Calculated properties

With rev-vdW-DF2, we obtain for the sublimation 1/2 Cu2(C9H19N2O)2(s) → CuC9H19N2O(g) (C9H19N2O has SMILES CCOC(=NC(C)C)[N-]C(C)C) (P21/c molecular crystal with 2 formula units in the primitive unit cell) (remark: this method missed its lab check on differences between like compounds) a ZPE(gas) − ZPE(crystal) of -7.5 kJ/mol.
Calculations on 1/4 Mo4F20(s) → MoF5(g) (molecular solid, space group: C2/m, formula units per primitive cell: 1) with rev-vdW-DF2 (remark: this method missed its lab check on differences between like compounds) yield a ZPE(gas) − ZPE(crystal) of -4.1 kJ/mol.
Calculations on the sublimation Zr2(acac)2(OiPr)6(s) → Zr2(acac)2(OiPr)6(g) (molecular crystal, space group P-1, 1 formula unit per primitive cell) with rev-vdW-DF2 (remark: this method missed its lab check on differences between like compounds; the volume may be wrong, to judge by measurements) yield a ZPE(gas) − ZPE(crystal) of -4.2 kJ/mol.
With rev-vdW-DF2, we obtain for the sublimation 1/4 Zn4(dmae)4(Me)4(s) → ZnC5H13NO(g) (P42/n molecular crystal with 2 formula units in the primitive unit cell) (remark: this method missed its lab check on differences between like compounds) a ZPE(gas) − ZPE(crystal) of -2.9 kJ/mol.